DFT results

Calculations on the (112) face of Ca-Al compound CaAl4 (I4/mmm, No. 139) with DFT (r2SCAN) yield a work function of 3.98 eV.
Calculations on the (10-14) face of titanium chromium carbide TiCrC2 (R-3m, No. 166) with DFT (r2SCAN) yield a work function of 4.28 eV.